## monoclinic Nb₂ZnCdS₇ (space group C2, No. 5)
optB88-vdW results
hole mass (harmonic mean over directions): 0.514 m_e

## trigonal Zn₆SeTe₅ (space group P3m1, No. 156), -2% axial strain in the [1-100] direction
r²SCAN results
hole mass (harmonic mean over directions): 0.291 m_e

## monoclinic GdGa₃O₆ (space group Cm, No. 8)
PBEsol results
hole mass (harmonic mean over directions): 1.467 m_e
largest spin moment on one atom: 6.769 μB

## ScGe2SbS5 (space group P3m1)
rev-vdW-DF2 results
hole mass (harmonic mean over directions): 1.258 m_e

## ZrHfO4 (space group P-4m2), at 3 GPa
PBE results
remark: doubtful
hole mass (harmonic mean over directions): 1.605 m_e

## orthorhombic HfZrPbBaO₆ (space group Pmmm, No. 47)
LDA results
remark: doubtful
hole mass (harmonic mean over directions): 1.631 m_e

## cubic Ti₃SiC₄ (space group P-43m, No. 215), at the lattice parameters of Sn₃SiC₄
PBEsol results
hole mass (harmonic mean over directions): 1.470 m_e

## Ga6P5As (space group P-4m2), -1% uniaxial strain along [100]
revPBE results
hole mass (harmonic mean over directions): 0.210 m_e

## monoclinic SiGe (space group Cm, No. 8), (010)-plane biaxial strain: -1%
PBEsol results
hole mass (harmonic mean over directions): 0.145 m_e
energy relative to the unstrained cell: 2.537 meV/atom
mean in-plane stress, positive in tension: -1.874 GPa

## HfZnO3 (space group R32), +2.25% uniaxial strain along [0001], other dimensions held
PBE+U results
hole mass (harmonic mean over directions): 2.019 m_e

## cubic BiCaLi (space group F-43m, No. 216)
PBEsol results
hole mass (harmonic mean over directions): 1.096 m_e
shear modulus (Hill average): 13.52 GPa
Young's modulus (Hill average): 35.13 GPa
elastic constant C11: 50.47 GPa
elastic constant C12: 18.61 GPa

## monoclinic SnGe₃Se₂S₂ (space group Pm, No. 6), (001)-plane biaxial strain: +3%
GLLB-SC results
hole mass (harmonic mean over directions): 0.682 m_e

## kochkarite (Bi₄PbTe₇)
PBE+D3(BJ) results
hole mass (harmonic mean over directions): 0.075 m_e

## monoclinic YSc₃B₂N₆ (space group Cm, No. 8), (100)-plane biaxial strain: -3%
PBEsol results
remark: doubtful
hole mass (harmonic mean over directions): 1.461 m_e

## monoclinic AlGaO₃ (space group Cm, No. 8)
PBE results
hole mass (harmonic mean over directions): 3.617 m_e

## rhombohedral Zn₄MgS₄Se (space group R3m, No. 160), (10-10)-plane biaxial strain: +1.5%
PBEsol results
hole mass (harmonic mean over directions): 0.397 m_e
energy relative to the unstrained cell: 3.169 meV/atom
mean in-plane stress, positive in tension: 1.771 GPa

## MgCdS2 (space group R3m), -2% biaxial strain in the (0001) plane
PBEsol results
hole mass (harmonic mean over directions): 0.454 m_e
energy relative to the unstrained cell: 6.354 meV/atom
mean in-plane stress, positive in tension: -2.065 GPa

## orthorhombic AlInSc₂N₄ (space group Pmmm, No. 47), pressure: 15 GPa
PBE results
hole mass (harmonic mean over directions): 0.436 m_e

## BaFCl (space group P4/nmm)
PBEsol results
hole mass (harmonic mean over directions): 1.480 m_e

## tetragonal TiSiC₂ (space group P-4m2, No. 115)
PBE results
hole mass (harmonic mean over directions): 1.233 m_e
shear modulus (Hill average): 61.83 GPa
Young's modulus (Hill average): 166.4 GPa
elastic constant C11: 345.1 GPa
elastic constant C12: 61.48 GPa

## orthorhombic Zn₂HgS₂Se (space group Imm2, No. 44)
PBEsol results
hole mass (harmonic mean over directions): 0.177 m_e

## In2GaAlS6 (space group R3)
r²SCAN results
hole mass (harmonic mean over directions): 0.675 m_e

## hexagonal Rb₂Te (space group P6₃/mmc, No. 194), pressure: 3 GPa
PBE results
hole mass (harmonic mean over directions): 0.405 m_e

## corundum-type Ta₂Mg₄O₉, (11-20)-plane biaxial strain: +1.2%
PBEsol results
remark: doubtful
hole mass (harmonic mean over directions): 1.231 m_e